{"formula": "Hf₃BSe₃", "sg": "P2₁/m, #11", "case": "neutral boron antisite on the selenium site (5-fold site), periodic cell with 28 atoms", "xc": "HSE06 hybrid DFT", "remark": "doubtful: the average over energy may be far from the value at the Fermi level itself, and can even change the other way", "density of states within about 0.4 eV of the Fermi level [states/eV per atom]": 0.184}
{"formula": "Ni₂RuY₃", "sg": "P4/mmm, #123", "xc": "GGA-PBEsol", "elastic constant C33 [GPa]": 160.3, "elastic constant C44 [GPa]": 38.67, "Poisson's ratio (Hill average)": 0.312, "longitudinal speed of sound in a polycrystal [km/s]": 4.717, "transverse speed of sound in a polycrystal [km/s]": 2.466, "elastic Debye temperature [K]": 309.8}
{"formula": "Al₃Co₂Fe", "sg": "P4/mmm, #123", "case": "(110)-oriented surface, 8.0 Å slab", "xc": "GGA-PBEsol", "surface energy [J/m2]": 2.45}
{"formula": "D022 Al₃Ta", "case": "palladium dopant on an aluminum site (site 2 of 2), 1/27 substitution", "xc": "HSE06 hybrid DFT", "remark": "doubtful", "substitution energy [eV]": -0.47}
{"formula": "AlSi₂O₆", "sg": "C222, #21", "xc": "GGA-PBEsol", "density of states within about 0.4 eV of the Fermi level [states/eV per atom]": 0.604}
{"formula": "AuCaBa₃", "sg": "Pm-3m, #221", "case": "neutral calcium vacancy, vs. pure elements, 35 atoms/cell", "xc": "r2SCAN meta-GGA", "defect formation energy [eV]": 0.40}
{"formula": "PdNa₂O₃", "sg": "C2/m, #12", "case": "lithium dopant on a sodium site (site 2 of 3), 1/12 substitution", "xc": "MN12-SX", "calculated widest gap near the Fermi level [eV]": 3.405, "calculated gap between filled and empty levels [eV]": 3.405}
{"formula": "VSiTe", "sg": "P4/nmm", "xc": "r2SCAN+D3(BJ)", "density of states within about 0.2 eV of the Fermi level [states/eV per atom]": 0.589}
{"formula": "WTiP₂", "sg": "P-3m1, #164", "xc": "AM05", "density of states within about 0.4 eV of the Fermi level [states/eV per atom]": 0.464}
{"formula": "Cu₃Pt₆WMo₂", "sg": "Cmmm, #65", "xc": "optPBE-vdW", "energy of formation [eV/atom]": -0.28}
{"formula": "TiNa₂TeO₆", "sg": "R-3, #148", "xc": "HSE06 hybrid DFT", "energy of formation [eV/atom]": -1.96}
{"formula": "NbTaC₂", "sg": "I4₁/amd, #141", "xc": "OFR2", "density of states within about 0.2 eV of the Fermi level [states/eV per atom]": 0.348}
{"formula": "Cu₅Mo", "sg": "P4/mmm, #123", "case": "(110)-oriented surface, 9.0 Å slab", "xc": "HSE06 hybrid DFT", "calculated band gap [eV]": 0.00}
{"formula": "GaAgBaGe₂", "sg": "I-4m2, #119", "case": "(100)-oriented surface, 4.6 Å slab", "xc": "optB86b-vdW", "work function [eV]": 3.48}
{"formula": "chalcopyrite AlCuSe₂", "sg": "I-42d, #122", "case": "nickel dopant on a copper site, 1/16 substitution", "xc": "vdW-DF-C09", "net spin moment of the cell [μB]": 1, "largest spin moment on one atom [μB]": 0.784}
{"formula": "PdSmKO₃", "sg": "C2/m, #12", "xc": "r2SCAN meta-GGA", "net moment [μB/atom]": 0.83}
{"formula": "NbTaCN", "sg": "P3m1, #156", "xc": "GGA-PBEsol", "volume [Å³/atom]": 11.0}
{"formula": "MoTaN₂", "sg": "P-6m2, #187", "xc": "r2SCAN+SOC", "density of states within about 0.2 eV of the Fermi level [states/eV per atom]": 0.362}
{"formula": "Ti2Si2MoC5", "sg": "P3m1", "xc": "SCAN", "density of states within about 0.4 eV of the Fermi level [states/eV per atom]": 0.309}
{"formula": "Ga₂Pd₂ScY", "sg": "P-3m1, #164", "case": "(11-20)-oriented surface, 4.4 Å slab", "xc": "r2SCAN meta-GGA", "work function [eV]": 4.18}
{"formula": "ScRbTe₂", "sg": "P6₃/mmc, #194", "case": "(11-20)-oriented surface, 10.6 Å slab", "xc": "GAM", "electron affinity [eV]": 2.96}
{"formula": "AcOH", "sg": "F-43m, #216", "case": "(110)-oriented surface, 10.3 Å slab", "xc": "HSE06 hybrid DFT", "calculated smallest direct gap [eV]": 4.119}
{"formula": "Mo₂Ti₂S₅Te₃", "sg": "P3m1, #156", "case": "neutral sulfur vacancy (site 4 of 5), periodic cell with 36 atoms", "xc": "HSE03", "density of states within about 0.4 eV of the Fermi level [states/eV per atom]": 0.321}
{"formula": "Ru", "sg": "R-3m, #166", "case": "(0001)-oriented surface, 4.3 Å slab", "xc": "optB86b-vdW", "surface energy [J/m2]": 2.89}
{"formula": "NiVBaP₂", "sg": "I-4m2, #119", "xc": "GGA-PBEsol", "elastic constant C13 [GPa]": 54.15, "elastic constant C33 [GPa]": 108.4, "elastic constant C44 [GPa]": 45.70, "largest spin moment on one atom [μB]": 0.865, "Poisson's ratio (Hill average)": 0.257, "longitudinal speed of sound in a polycrystal [km/s]": 5.139}
{"formula": "Al₂Cu₂Pt", "sg": "P3m1, #156", "case": "neutral aluminum vacancy (8-fold site), vs. pure elements, 30 atoms/cell", "xc": "r2SCAN-L", "remark": "doubtful: it includes the strain energy of another functional's geometry", "defect formation energy [eV]": 1.73}
{"formula": "Cu₂LiSi", "sg": "Fm-3m, #225", "case": "iron dopant on a copper site, 1/16 substitution", "xc": "r2SCAN meta-GGA", "lattice constant a [Å]": 5.699, "mean distance from the doped site to its 8 nearest neighbours [Å]": 2.456, "change in volume per atom [%]": -0.148}
{"formula": "Ga₇InTeSe₇", "sg": "P1, #1", "xc": "GW (G0W0@r2SCAN)", "calculated widest gap near the Fermi level [eV]": 1.727, "calculated gap between filled and empty levels [eV]": 1.727}
{"formula": "Pb5SnS2Te4", "sg": "Pm", "case": "Na substituting for Pb (site 3 of 5), 1 in 10", "xc": "PET-MAD-S 1.6 (machine-learned potential)", "substitution energy [eV]": -1.20}
{"formula": "HfZrGe2As2", "sg": "P4mm", "case": "neutral Hf-on-Zr antisite, 24-atom cell", "xc": "r2SCAN+rVV10", "density of states within about 0.4 eV of the Fermi level [states/eV per atom]": 0.306}
{"formula": "AlIn₃N₂As₂", "sg": "Cm, #8", "case": "tin dopant on an indium site (next to 1 N), 1/12 substitution", "xc": "GGA-PBEsol", "density of states within about 0.4 eV of the Fermi level [states/eV per atom]": 0.168}
{"formula": "In₆IrSe₂S", "sg": "P1, #1", "xc": "optB88-vdW", "density of states within about 0.4 eV of the Fermi level [states/eV per atom]": 0.235}